{"formula": "Ta-site V in amorphous Ir45Ta55", "case": "averaged over sites", "xc": "r²SCAN", "remark": "this method missed its lab check; a learned potential made the glass; only 2 sites gave a value; sites were chosen for an easy hop of the host's atom", "activation energy of the vacancy hop relative to Ta's own (barrier difference less binding) [eV]": 0.68}